Ag₅Sb (space group C2/m) / DFT-r2SCAN / free-carrier plasma energy without interband screening: 5.91 eV / unscreened plasma energy (minimum over polarisation directions): 5.08 eV / localised surface plasmon Q factor (−ε1/ε2) for 633 nm light: 0.52 / opaque-surface solar absorptance α_sol: 31 % / fraction of daylight transmitted by a 10-nm-thick film: 22 % / energy width ΔE of the hyperbolic window: 0.00 eV
Ag4Au5 (space group I4/mmm) / DFT-r2SCAN / nearest-neighbour spacing d(Ag–Ag): 2.82 Å / nearest-neighbour spacing d(Au–Au): 2.82 Å
CuInCrTe₃ (space group P2₁/m) / r²SCAN+rVV10 / density of states at the Fermi level with spin-orbit coupling: 0.31 per eV per atom
MgHPO₃·6H₂O (space group R3) / r²SCAN+rVV10 / Pugh ratio (K/G): 3.02 / longitudinal sound velocity vL: 5.68 km/s / speed of sound (transverse waves): 2.72 km/s / average sound speed v_avg: 3.06 km/s / Debye temperature θD: 450 K / minimum lattice thermal conductivity: 1.5 W/m-K
ScMgSn₂ (space group I4/mmm) / DFT-r2SCAN / worst-axis resistivity scaling figure of merit ρ0 × λ: 13.3 ×10⁻¹⁶ Ω m²
Hf2ON2 (space group P1) / DFT-r2SCAN / calculated band-gap energy: 2.3 eV
NbW₃S₈ (space group Pmm2) / r²SCAN+rVV10 / free-carrier plasma energy without interband screening: 1.72 eV / unscreened plasma energy (minimum over polarisation directions): 1.02 eV / lowest plasmon energy: 22.50 eV / interband absorption edge: 0.36 eV / opaque-surface solar absorptance α_sol: 69 % / fraction of daylight transmitted by a 10-nm-thick film: 53 %
Co(BF₄)₂ (space group C2/c) / r²SCAN+U+rVV10 / Pugh ratio (K/G): 1.52 / longitudinal sound velocity vL: 2.93 km/s / speed of sound (transverse waves): 1.73 km/s / average sound speed v_avg: 1.92 km/s / Debye temperature θD: 255 K / minimum lattice thermal conductivity: 0.71 W/m-K
Tl2AgNpCl8 (space group P2/m) / r²SCAN+U / nearest-neighbour bond length d(Ag–Cl): 2.39 Å / nearest-neighbour bond length d(Np–Cl): 2.61 Å / nearest-neighbour bond length d(Tl–Cl): 3.06 Å
Ag₆ZnF₈ (space group R3̄) / DFT-HSE06 / calculated minimum direct band gap: 2.23 eV / calculated electronic band gap Eg with SOC included: 2.13 eV
Y4Sc5 (space group Fmmm) / DFT-r2SCAN / maximum spin moment within an atomic sphere: 0.44 μ_B
Hf3In (space group Pm-3m) / DFT-r2SCAN / principal EFG component Vzz at the Hf site: -14.9 ×10²¹ V/m² / EFG asymmetry parameter η at the Hf site: 0.00 / size of the Hf NMR quadrupolar coupling CQ: 1215 MHz / highest ν_NQR(Hf): 260 MHz / principal EFG component Vzz at the In site: 0.00 ×10²¹ V/m²